At the rev-vdW-DF2 level, Ti(HF)(NH)F3 adsorbed on N/Ti-terminated TiN(100) (remark: some starts fell apart, so it may be short-lived) shows an adsorbate Ti–N bond length of 1.81 angstrom and an adsorbate N–H bond length of 1.02 angstrom.